DFT results

r²SCAN predicts that Fe3Nb3Si2 (R-3m) has an average volume per atom of 14.0 Å³/atom.
r²SCAN gives Ti13W4N19 (P-3m1) a magnetic moment per atom of 0.00 μB per atom.